{"formula": "InAlO3", "sg": "R3m", "case": "on the lattice of GaAlO3", "xc": "PBE+D3(BJ)", "remark": "doubtful", "mean electronic relative permittivity": 5.996, "long-wavelength refractive index (mean over directions)": 2.449}